Simulation summary

When a (100)-oriented Al4GaN2P3 surface [I-4m2] (7.2 Å thick film) is calculated with DFT (r2SCAN), the surface energy is 0.9 J/m2.

We ran optB86b-vdW on a (0001)-oriented D024 Pt3Ti surface (6.7 Å thick film) (remark: doubtful: it includes the strain energy of another functional's geometry) and found that its surface energy is 2.2 J/m2.

When a (11-20)-oriented AlAuNb surface [P-6m2] (13.1 Å thick film) is calculated with r2SCAN+D3(BJ)+SOC (remark: doubtful: it includes the strain energy of another functional's geometry), the surface energy is 2.2 J/m2.

We ran r2SCAN+SOC on a (110)-oriented InIr2W surface [P4/mmm] (16.1 Å thick film) and found that its surface energy is 2.2 J/m2.